Computed values

* B1 zinc monoxide: PBE energy relative to wurtzite 149.5 meV per atom
* GaZnS2Cl in P2/m, at 3 GPa: HSE06 theoretical direct band gap 2.045 eV
* SnSTe in F-43m, on the lattice of MoSTe: HSE06 theoretical bandgap energy 0.0 eV
* ordered Hf0.25Ti0.75N in Cmmm, -1% biaxial strain in the (001) plane: GFN1-xTB (tight binding) cell volume per atom 9 Å^3/atom
* LaBiAl2O6 (lanthanum bismuth aluminum oxide) in P4_2/mcm, -1% biaxial strain in the (001) plane: r2SCAN+D3(BJ) harmonic mean of the directional hole effective masses 0.736 m_0, E_strain 2.741 meV per atom, average in-plane stress (tensile positive) -3.855 GPa
* ZrSnS4 (zirconium tin sulfide) in P2/m, at 2 GPa: PET-MAD-S 1.6+D3(BJ) (machine-learned potential) wavenumber of the lowest-lying optical phonon at the Brillouin zone centre (negative if imaginary) 63.25 cm-1
* ordered InP0.6As0.2Sb0.2 in R3m: PBEsol (remark: doubtful: it relaxed to a cell whose proportions differ from the given one's by over 8%) cell volume per atom 28 Å^3/atom
* ordered Ga0.5Al0.5N in R3m, R3m order with 50% unlike pairs: SevenNet-0 (machine-learned potential) E_rel (reference: R3m ordering, 38% unlike pairs) 0.157 meV per atom